Sn3S5Se (space group P3m1), under biaxial strain of -1.5% in the (0001) plane by DFT (LDA) => calculated lowest direct bandgap 1.181 eV
ZrMo3N4 (space group P-3m1), pressurized to 6 GPa by DFT (r2SCAN) => volume strain εV -1.775 %
Cu2InN (space group Cmcm) by PET-MAD-S 1.6 (machine-learned potential) => volume per atom 16.7 Å3/atom
Cd2SnS2Se (space group P3m1), at the lattice parameters of Cd2ZnS2Se by MS2 => calculated band gap 0.53 eV